HSE06 predicts that the monoclinic zirconium titanium niobium nitride ZrTiNbN3(010) surface in C2/c, monoclinic (4.7 Å thick film) has an electron work function of 2.80 eV. PBEsol predicts that the orthorhombic vanadium tungsten molybdenum germanide VWMoGe6(100) surface in Fmm2, orthorhombic (4.6 Å thick film) has an electron work function of 4.51 eV.